With HSE06 without spin-orbit coupling, averaged at 300 K, over all directions, we obtain for tetragonal GaNaTe₂ (I4/mcm) (carriers: holes) a non-SOC HSE06 average mh* of 0.51 m_0.
With r²SCAN, we obtain for rocksalt LaTe an Ep,mid/Ep,max of the three principal plasma energies of 1, a solar-weighted absorptance of a planar surface of 52 %, a visible light transmission (VLT) at 10 nm film thickness of 73 %, a −ε1/ε2 at 633 nm of 0.13, an optical reflectance for 633 nm light of 33 % and a difference in reflectivity between polarization directions at a wavelength of 633 nm of 0 points.
Calculations on hexagonal MnNbSi (P-62m) with r²SCAN yield a magnetization M of 0.00 μ_B/atom.
With r²SCAN, we obtain for the (1 1 0) face of tetragonal Co₄Fe₅ (I4/mmm) a surface energy per unit area of 2.60 J/m².
Calculations on the (1 1 1) face of orthorhombic Br₈GaTa (Cmcm) with r²SCAN yield a surface energy per unit area of 0.03 J/m².
Calculations on tungsten bronze Ba₂NaNb₅O₁₅ (P4bm) with r²SCAN yield a magnetization M of 0.00 μ_B/atom.
Calculations on tetragonal CaGePd₅ (P4/mmm) with r²SCAN yield a resistivity ρ at 300 K of 8.0 uOhm cm.
Calculations on Cd2SeS (R3m) with AMSET without the carriers' screening of phonons (r²SCAN's bands fitted to HSE06's, with spin-orbit coupling) yield an AMSET-calculated electron mobility μe at 900 K of 67 cm² V⁻¹ s⁻¹, a maximum n-type power factor at 900 K (AMSET) of 4.3 μW/(cm K²), an n-type Seebeck coefficient S (10¹⁹ cm⁻³, 900 K, AMSET) of -207 uV/K, a peak n-type ZT at 900 K with an assumed lattice thermal conductivity of 0.31, a μe (AMSET, 900 K, second-best axis) of 68 cm² V⁻¹ s⁻¹ and an electron POP scattering rate at 900 K (undoped crystal) of 143.4 per ps.